Computed values

At the HSE level, boron substituting for aluminum paired with a nitrogen vacancy defect in 2H-aluminium nitride (charge +2, spin 1/2, about Cs symmetry, nucleus: Al with 4 N at 1.88 to 1.91 Å, 3.0 Å from the atom with the most spin, mean of 2 alike) (remark: the sign means little, as η is near 1) shows a quadrupole coupling constant C_Q(²⁷Al) of -2.26 MHz and an asymmetry parameter η of 1.